formula; system; method; remark; thermodynamic transition level ε(+1/0) relative to the valence band maximum of amorphous La2O3 [eV]; (+1/0) charge transition level below the CBM of amorphous La2O3 [eV]; thermodynamic transition level ε(+1/0) relative to the valence band maximum of amorphous HfO2 [eV]; (+1/0) charge transition level below the CBM of amorphous HfO2 [eV]
V_O defect in the interface region of a-La2O3 on a-HfO2; layer: amorphous HfO2, distance from interface 1: 3.2 Å, bonded atoms: 4 Hf; HSE06; "one site in one model; a metastable level; this method missed its lab check"; 3.35; 1.37; 4.03; 1.53